{"formula": "bare alpha-Al2O3 (0001)", "case": "surface Al atom (bonded to 6 O; 0.7 Å below the adsorbate-free surface's top heavy atom) beside reacted Cl2 (split into Cl (on O) and Cl (on Al)), coverage 0.73 per nm²", "xc": "HSE06 ΔSCF on r2SCAN+rVV10 geometries", "remark": "its lab check passed, but had no case like this; its calibration, in a metal, may not carry over; other products may be lower", "core-level Al 2p3/2 binding energy (from the vacuum level of the adsorbate-free surface, calibrated to one measured line) [eV]": 78.66}